Simulation summary

When a S interstitial in orthorhombic SnMg2S4 in Pnma, #62 (under the most favorable growth conditions for the defect) is calculated with r2SCAN with HSE06 band edges (remark: further charges may be stable), the formation energy ΔEf with the Fermi level at the center of the bandgap is 1.45 eV.

When a Si atom occupying a Ga lattice site in orthorhombic GaInZnO4 in Cmcm, #63 (under the most favorable growth conditions for the defect) is calculated with r2SCAN with HSE06 band edges, the charge-state +1 formation energy (EF at the VB maximum) is -2.73 eV and the charge-state 0 formation energy (EF at the VB maximum) is -0.01 eV.

We ran DFT (r2SCAN) on a (112)-oriented tetragonal AlPrGe surface in I41md, #109 (top layer Al, then Pr and, on the other side, top layer Ge, then Pr) and found that its surface energy γ̄ (mean of top and bottom surfaces) is 0.98 J/m2 and its mean tensile surface stress averaged over in-plane directions is 1.0 N/m.

We ran r2SCAN+rVV10 on the (001) surface of CaLa5Te6 in C2/m (ending in half a plane of CaLa2 over 3 Te) and found that its Δz of surface La (positive away from the slab center) is -0.48 Å and its Δz of surface Ca (positive away from the slab center) is -0.39 Å.

When the (110) surface of Ca2ZnGe2O7 in P-421m (ending in Ca over 2 O, from the bulk band edges) is calculated with DFT (r2SCAN), the E_vac − E_VBM is 6.69 eV.

We ran DFT (r2SCAN) on the (111) surface of L12 Fe3Pt in Pm-3m (ending in Fe3Pt over Fe3Pt) and found that its sphere-integrated magnetic moment of the topmost iron atoms is 3.25 μB and its sphere-integrated magnetic moment of the topmost platinum atoms is 0.40 μB.

When a (105)-oriented orthorhombic MgCa4S5 surface in Immm, #71 (top layer MgCa4S5, then MgCa4S5) is calculated with DFT (r2SCAN), the mean in-plane tensile surface stress is 1.2 N/m.

We ran DFT (r2SCAN) on the (0001) surface of Zr5In2C3 in R-3m (ending in Zr over C) and found that its WF is 4.50 eV.

We ran DFT (r2SCAN) on the (110) surface of La3Sn in Pm-3m (ending in LaSn over 2 La) and found that its WF is 3.17 eV.

We ran hybrid DFT (HSE06) on a pair made of an Y atom occupying a Hf lattice site and an Y atom occupying a Zr lattice site in monoclinic ZrHfO4 in Pc, #7 (ordered alloy structure) and found that its metastable ε(0/1−) − Ev is 1.12 eV, its metastable Ec − ε(0/1−) is 4.46 eV, its metastable ε(1−/2−) − Ev is 0.71 eV and its metastable Ec − ε(1−/2−) is 4.87 eV.

When monoclinic Tl2CO3 in C2/m, #12 is calculated with r2SCAN+rVV10, the calculated monolayer bandgap Eg is 3.77 eV, the calculated lowest single-layer direct bandgap is 3.98 eV and the calculated SOC-included band gap Eg of the monolayer is 3.66 eV.

We ran DFT (r2SCAN) on diffusion of interstitial Na in diamond-cubic C in Fd-3m, #227 (q=+1) and found that its three-dimensional migration energy is 2.00 eV.

We ran r2SCAN+rVV10 with HSE06 band edges on a B atom occupying a Ge lattice site in rhombohedral La2GeI2 in R-3m, #166 (under the most favorable growth conditions for the defect) and found that its charge-state 0 formation energy (EF at the VB maximum) is 2.34 eV and its charge-state -1 formation energy (EF at the VB maximum) is 2.99 eV.

We ran r2SCAN with HSE06 band edges on an O vacancy in smithsonite (ZnCO3) in R-3c, #167 (under the most favorable growth conditions for the defect) and found that its charge-state +2 formation energy (EF at the VB maximum) is -2.12 eV, its charge-state +1 formation energy (EF at the VB maximum) is 0.14 eV, its charge-state 0 formation energy (EF at the VB maximum) is 2.60 eV, its charge-state -1 formation energy (EF at the VB maximum) is 7.45 eV and its charge-state -2 formation energy (EF at the VB maximum) is 12.89 eV.

When the (010) face of GSO (Gd2SiO5) (top layer O, then GdO) is calculated with DFT (r2SCAN), the E_surf is 1.02 J/m2.

We ran hybrid DFT (HSE06) on a pair made of an Au substitutional and a Sn substitutional in Si and found that its association energy (Au_Si¹⁺ + Sn_Si⁰ → (Au_Si–Sn_Si)¹⁺, isolated defects minus complex) is 0.41 eV, its association energy (Au_Si⁰ + Sn_Si⁰ → (Au_Si–Sn_Si)⁰, isolated defects minus complex) is 0.25 eV and its association energy (Au_Si¹⁻ + Sn_Si⁰ → (Au_Si–Sn_Si)¹⁻, isolated defects minus complex) is 0.19 eV.

We ran DFT (r2SCAN) on a (110)-oriented cubic Zn3MgS4 surface in P-43m, #215 (top layer MgZnS2, then Zn2S2, from the bulk band edges) and found that its electron affinity χ is 3.32 eV.

When a N atom occupying an O lattice site in rhombohedral TiSc2CaO6 in R3, #146 (9b position, fractional coordinates 0.02, 0.33, 0.12, optimal growth conditions for forming the defect) is calculated with r2SCAN with HSE06 band edges, the charge-state +3 formation energy (EF at the VB maximum) is -3.02 eV, the charge-state +2 formation energy (EF at the VB maximum) is -1.32 eV, the charge-state 0 formation energy (EF at the VB maximum) is 2.40 eV and the charge-state -1 formation energy (EF at the VB maximum) is 4.36 eV.

We ran hybrid DFT (HSE06) on the (10-10) surface of LaCoSeO6 in P312 (ending in LaO2 over Se, from the bulk band edges) and found that its electron affinity χ is 0.91 eV.

We ran r2SCAN+rVV10 on the (102) surface of In4As3Te in I-42m (ending in In over In2As3Te) and found that its mean in-plane tensile surface stress is 1.0 N/m.

We ran hybrid DFT (HSE06) on a (001)-oriented monoclinic In3SbS6 surface in P21/m, #11 (top layer S, then In, S and In, from the bulk band edges) and found that its E_vac − E_VBM is 6.79 eV.

When diffusion of the Na_Zn-V_Zn complex in ZnO (q=-3) is calculated with hybrid DFT (HSE06) (remark: The guest and the vacancy have formal charges of one sign, so they may repel, and be kept together only by the definition), the barrier to migration along the (0 0 1) plane is 1.25 eV and the energy of the highest-lying transition state in which the impurity atom moves is 0.61 eV.

We ran hybrid DFT (HSE06) on O on N's site in beta-Si3N4 in P63/m (remark: the host may rearrange around O_N(-3); some electrons of O_N(-3) may be the host's own) and found that its metastable ε(2−/3−) − Ev is 4.42 eV and its metastable Ec − ε(2−/3−) is 1.36 eV.

We ran DFT (r2SCAN) on a random alloy of AgGa0.5Rh0.5O2 in R-3m and found that its average Ga–O nearest-neighbor distance is 2.00 Å and its average Rh–O nearest-neighbor distance is 2.04 Å.